Formula; Space group; Case; Functional; Remark; Result
TiNbTe; P4/nmm; -; rev-vdW-DF2; -; density of states within about 0.4 eV of the Fermi energy 0.772 states/eV per atom
tetragonal AlMoV₄; P4/mmm; -; vdW-DF-C09; -; density of states within about 0.4 eV of the Fermi energy 0.977 states/eV per atom
trigonal Na₃Ba₃PBi₂; P31m; neutral phosphorus self-interstitial, cell size N_atoms = 27; r2SCAN meta-GGA; -; largest displacement magnitude among host-lattice atoms 0.433 Å
gamma-ZrH; -; (101) face, film 10.8 angstroms in thickness; DFT-LDA; -; work function Φ 4.4 eV
cubic ordered Mg₀.₇₅Hg₀.₂₅Se; P4̄3m; antimony-for-selenium substitution, 1/16 substitution; DD-RSH-CAM; -; "total spin moment ms of the cell 1 μB; maximum spin magnetic moment on a single atom 0.309 μB"
tetragonal SnMg₂SiP₄; I4̄; -; HSE06 hybrid DFT; -; "computed largest Eg near the Fermi energy 2.330 eV; computed highest occupied to lowest unoccupied eigenvalue gap 2.330 eV"
hexagonal Ga₃Hf₅; P6₃/mcm; neutral gallium self-interstitial, Ga-rich environment, 32 atoms per supercell; DFT (PBEsol); -; ΔEf 0.1 eV
rhombohedral La₄Ba₃O₉; R3; -; mBEEF; doubtful; harmonic mean of the directional hole effective masses 2.469 m0
cubic NiTi₂; Fd3̄m; palladium-for-nickel substitution, 1/8 substitution; r2SCAN meta-GGA; -; energy of substitution -0.3 eV
monoclinic InPdMg₃; C2/m; -; SevenNet-l3i5 (machine-learned potential); -; mean atomic volume 21 Å³/atom
orthorhombic PdCrV₂; Ama2; -; r2SCAN meta-GGA; doubtful; "spin polarisation in the vicinity of the Fermi level -12.34 %; Hill shear modulus 89.85 GPa; Hill-averaged Young's modulus 227.1 GPa; Γ-point frequency of the computational cell's topmost phonon branch 281.0 1/cm; maximum spin magnetic moment on a single atom 2.523 μB; Poisson's ratio (Voigt–Reuss–Hill average) 0.264"
tetragonal Ni₂Nb₂GeSi; P4mm; tantalum-for-niobium substitution (next to 4 Ge, 4 Nb, 4 Ni and 1 Si), 1/8 substitution; MACE-MPA-0 (machine-learned potential); -; energy of substitution 0.3 eV
Pt2GeSi2; P21/m; -; PET-MAD-S 1.6 (machine-learned potential); -; mean atomic volume 17 Å³/atom
Au3InAl; P21/m; (001) surface, 16.1 Å film; DFT (PBEsol); -; γ_surf 0.7 J m-2
rhombohedral Sc₂GeS; R3̄m; -; DFT-LDA; -; density of states within about 0.4 eV of the Fermi energy 0.321 states/eV per atom
IrRh4In5; P4/mmm; -; DFT (PBEsol); -; B0 180 GPa